| Formula | Space group | System | Method | Remark | Energy of formation [eV] |
|---|---|---|---|---|---|
| Ba<sub>2</sub>SrReO<sub>6</sub> | C2/m, #12 | O<sub>i</sub>[0], relative to the pure elements, supercell of 30 atoms | HSE06 | doubtful: it includes the strain energy of another functional's geometry | -1.25 |